Simulation summary

At the rev-vdW-DF2 level, the reaction SiBr2I* → SiBr2* + I* on Si-terminated hexagonal MoSi2(10-11) (remark: this method missed its lab check; the surface itself rearranges) shows an Ea from the adsorbed reactant of 0.09 eV.

At the HISS level, an O vacancy with added 2 H near the interface of orthorhombic Hf0.5Zr0.5O2(100) on amorphous SiO2 (0.7 Å from interface 1, on the orthorhombic Hf0.5Zr0.5O2 side) (remark: one site in one model; a metastable level in HSE06; the passivant doesn't stay bonded at the defect; its depth differs with its charge; the same calculation in HSE06 missed its lab check) shows an Et − EV (+4/+3, o-Hf0.5Zr0.5O2) of 4.31 eV and an Et − EV (+3/+2, o-Hf0.5Zr0.5O2) of 2.16 eV.

At the rev-vdW-DF2 level, SiH3_ads → SiH2_ads + H_ads on silicon-terminated NbSi2(10-12) shows a silicon-hydrogen distance in the activated complex (bond being broken) of 2.27 Å, a modulus of the imaginary harmonic frequency of the transition structure on a rigid slab of 612 cm^-1, a q_Bader(ads) at the TS of -0.54 e and a zero-point vibrational energy correction to the forward reaction barrier of -0.11 eV.

According to PBEsol (partly with r2SCAN force constants) + T-matrix and Boltzmann transport, substitutional iron on the aluminum site in alpha-aluminum(III) oxide (neutral defect with 5 unpaired electrons, directionally averaged) (remark: the same calculation in r2SCAN missed its lab check; leaves out scattering by the defect's spin or reorientation) has a defect concentration at which κ_latt(300 K) is 10% below its defect-free value of 6.8e+19 cm⁻³.

According to HSE06 (partly with r2SCAN force constants) + T-matrix and Boltzmann transport, Se on As's site in zinc-blende InAs in F-43m (charge +1, no free-carrier scattering) (remark: the same calculation in r2SCAN missed its lab check on dopants that give free carriers; the defect's scattering is probably a little low) has a defect concentration at which κ_latt(300 K) is 10% below its defect-free value of 6.7e+19 cm⁻³.

According to HSE06 on r2SCAN geometries, an O atom (bonded to 3 In and 1 Zn; 3.61 Å from the defect) at interstitial H (charge +1; as a hydroxyl; nearest metals Zn at 2.4 Å, In at 2.5 Å, In at 2.6 Å, In at 2.7 Å and In at 2.7 Å) in non-crystalline In–Ga–Zn oxide with [In]:[Ga]:[Zn] = 4:1:1 (remark: such values missed their lab check; a learned potential made the glass) has a C_Q(¹⁷O) of -3.14 MHz.

According to PBE0-D3(BJ)//ωB97X-D3(BJ), gaseous BH(NEt2) (name: (diethylamido)hydridoboron) (remark: not checked against measurements) has a vertical IE of 7.44 eV and an adiabatic ionization energy of 6.13 eV.

According to ωB97X-D3(BJ), an intermediate local minimum on the PES of the gas-phase insertion RhH(CO)4 + SiH2 → Rh(SiH3)(CO)4 (singlet, with both the reactant and the product bonds) has a Rh–H distance (bond broken in the reaction) of 1.87 Å, a Mayer bond order of the reaction's scissile Rh–H bond of 0.37, a separation of the rhodium and silicon atoms between which the reaction forms a bond of 2.86 Å, a Mayer bond index of the Rh-Si bond that the reaction creates of 0.44, a separation of the silicon and hydrogen atoms between which the reaction forms a bond of 1.63 Å and a Mayer bond index of the Si-H bond that the reaction creates of 0.55.

According to r2SCAN-D4//ωB97X-D3(BJ), gaseous SiBr2I2 (name: dibromodiiodosilane) (remark: this method's mean absolute error is over its lab check's limit) has a vertical IE of 9.16 eV.

At the LAK on r2SCAN geometries level, heavily Al-doped ZnO (P6₃mc) at a doping level of 5.9×10²⁰ cm⁻³ (1.39% of Zn replaced) (without spin-orbit coupling, periodic arrangement of neutral dopant atoms, undoped bulk r2SCAN cell dimensions) (remark: the same calculation in HSE06 missed its lab check) shows a computed change in the gap between the host-like VBM and CBM on doping of 0.004 eV.

At the LAK level, Ni2Zn3Ge in Fd-3m (r2SCAN structure) shows a ρ₀λ figure of merit in the constant-mean-free-path approximation of 13.4 ×10⁻¹⁶ Ω m².

At the ωB97M-V/C-PCM//B3LYP-D4 with no outer waters level, the ligand substitution [Ga(C2H3O2)(H2O)5]²⁺ + C2H3O2⁻ ⇄ [Ga(C2H3O2)2(H2O)4]⁺ + H2O in aqueous medium (ligand, in any protonation state: acetate) (remark: the same calculation in ωB97M-V/SMD missed its lab check) shows a log10 K_assoc at T = 25 °C of 19.9.